Computed values

Within HSE06, a Si vacancy near the 4H-SiC/nitrided SiO2 interface, polar faces (3.2 Å into the 4H-SiC from interface 1, the Si face, (0001), of 4H-SiC against nitrided SiO2, at a site bonded to 4 C) (remark: one site in one model; the defect moves or rebonds away from this site; its rebonding leaves an atom further out short of a bond) is found to have a net spin moment (charge state +2) of 0.00 μB and a shortest distance across the vacancy, C-C (charge state +2) of 1.51 Å.